| compound | symmetry | case | method | result |
|---|---|---|---|---|
| nickel monosilicide | Pmmn, No. 59 | under +1.12% shear between [001] and [010] | WC | near-Fermi-level density of states (DOS, window half-width ≈ 0.2 eV) 0.278 states/eV per atom; average Fermi velocity 5.780 10⁵ m/s |
| CuRhTe4 | P2/m, No. 10 | - | PBEsol+SOC | near-Fermi-level density of states (DOS, window half-width ≈ 0.2 eV) 0.400 states/eV per atom |
| Al4Ga3InLa2 | Amm2, No. 38 | uniaxial strain ε = -0.8% along [001] | PBEsol+SOC | near-Fermi-level density of states (DOS, window half-width ≈ 0.2 eV) 0.520 states/eV per atom |
| InBiAu2Cu | P3m1, No. 156 | - | LDA (VWN) | near-Fermi-level density of states (DOS, window half-width ≈ 0.2 eV) 0.347 states/eV per atom |